{"compound": "rhombohedral magnesium orthovanadate (Mg3V2O8)", "space_group": "R-3m", "method": "r2SCAN meta-GGA", "lattice thermal conductivity in its best direction at 300 K by the Boltzmann equation in r2SCAN [W/(m K)]": 10.27}